Calculated properties

- AlSiCN (P3m1), (11-20) surface: r2SCAN+rVV10 surface energy γ 2.87 J m⁻²
- In4Sb3As (P-43m, #215): r2SCAN+rVV10 shear modulus of elasticity 23 GPa, modulus of elasticity in tension 60 GPa
- La3FeO6 (Cmc21): hybrid DFT (HSE06) highest Γ-point phonon frequency without LO–TO splitting (HSE06) 653 cm⁻¹, band strength A of the most intense infrared absorption with the HSE06 hybrid functional 875 km/mol per formula unit, HSE06 total integrated infrared absorption intensity per unit volume 52.98 km/mol per Å³, HSE06 IR intensity ratio I_max/ΣI 10 %
- wurtzite gallium mononitride, temperature: 300: hybrid DFT (HSE06) BTE-predicted c-direction phonon thermal conductivity κph at 300 K in HSE06 232.70 W/(m K); vs measured: thermal conductivity 200 W/(m K) (along c)
- lithiated spinel TiLiO2: r2SCAN+DMFT at 600 K with no U on the anions, paramagnetic lowest plasmon energy (DMFT, best-conducting or mean polarization) 1.89 eV
- ZnMn2O4 (I41/amd), gap: HSE06, wavelength: 193, period: 100, width: 30, height: 225: an index that was given by hand (remark: with an index that was given by hand) wire-grid extinction ratio (ER) at λ = 193 nm 59.1 dB, WGP transmission T (λ = 193 nm) 15 %, refractive index n of the film at 193 nm 2.16, imaginary part of the film's refractive index at 193 nm 1.22
- NaNi4(CO3)3(OH)3·3H2O (P63): r2SCAN+U magnetization M 0.00 μB per atom
- Hf4TiN4 (hafnium titanium nitride) (I4/m, #87), (310) face: DFT-PBEsol workfunction 2.80 eV
- LaIr2 (Fd-3m): DFT (r2SCAN) E_form -0.78 eV atom⁻¹
- Li-Mg-In compound Li6MgIn2 (Pnnm, #58): DFT (r2SCAN) √⟨v_F²⟩ 6.76 10⁵ m/s, plasma frequency for light polarized along a 4.54 eV, intraband plasma frequency for b-axis polarisation 3.99 eV, plasma energy along the c direction 5.62 eV
- Heusler InHfPd2: DFT (r2SCAN) width of the photon-energy range with indefinite permittivity 0.00 eV, CIELAB chroma 14, lightness L* 66, CIELAB a* 14, CIELAB b* -2, lowest plasma energy ħω_p over all polarisations 4.59 eV
- SrNdGaO4 (strontium neodymium gallium oxide) (I4mm, #107): DFT (r2SCAN) incompressibility 159 GPa
- Ti2CuGe4 (titanium copper germanide) (Cmcm, #63): DFT (r2SCAN) plasma energy ħω_p (r2SCAN) 3.02 eV, 300 K resistivity of 8-nm-wide square nanowires calculated with the r²SCAN functional 47.7 μΩ·cm, ρph(77 K) from Ziman's formula with r2SCAN 4.04 μΩ·cm, Drude momentum relaxation time at T = 300 K calculated with r²SCAN 14.9 fs, temperature coefficient of the phonon-limited resistivity at 300 K in r2SCAN 0.383 % per K, ratio of the largest to the smallest principal resistivity calculated with r2SCAN 3.37
- SrCu2GeSe4 (Ama2): HSEsol computed energy band gap 1.79 eV
- Sr4Se3S (R-3m, #166): MPB, on r2SCAN with the gap of HSE06 minimum waveguide pitch (two guides, λ = 1310 nm) 1857 nm
- α-nickel(II) molybdate: r2SCAN+U (remark: without scattering by spins) r2SCAN+U phonon thermal conductivity in the a direction at 300 K from Boltzmann transport theory 5.18 W/(m K), lattice thermal conductivity along the b axis at 300 K (BTE, r2SCAN+U) 4.29 W/(m K), phonon thermal conductivity in the c direction at 300 K from the BTE with r2SCAN+U force constants 5.57 W/(m K), maximum directional κL at 300 K from the r2SCAN+U phonon Boltzmann transport equation 5.60 W/(m K), average lattice thermal conductivity of the isotopically pure crystal at 300 K (BTE, r2SCAN+U) 5.06 W/(m K)
- Ti5Re4Al (R-3m): DFT (r2SCAN) shear modulus of elasticity 79 GPa, modulus of elasticity in tension 211 GPa
- Cu11O26As6 (P-1, #2): r2SCAN+U computed energy band gap 1.51 eV
- C40 niobium disilicide (P6_222, #180): linear response in r2SCAN λ 0.36
- GaZnON (Pmc2_1, #26): hybrid DFT (HSE06) E_form -0.98 eV atom⁻¹
- NaPrO2 (sodium praseodymium oxide) (I4_1/amd, #141): hybrid DFT (HSE06) (remark: 4f levels left out) computed minimum direct energy gap 4.80 eV, computed E_gap with SO coupling 4.70 eV
- antiperovskite TlTi3N, (310) face: DFT (r2SCAN) workfunction 3.79 eV
- monazite-type calcium selenate (P2_1/c, #14): r2SCAN+rVV10 E_form -1.86 eV atom⁻¹; vs measured: CaSeO4 (phase not stated): formation enthalpy -265.25 kcal/mol (298 K)
- Fe-Ni compound Fe2Ni5 (C2/c, #15): DFT (r2SCAN) density 8.79 g/cm^3, energy above the lowest-energy combination of other phases 74 meV atom⁻¹, cohesion energy 4.71 eV atom⁻¹, DOS(EF) 0.88 per eV per atom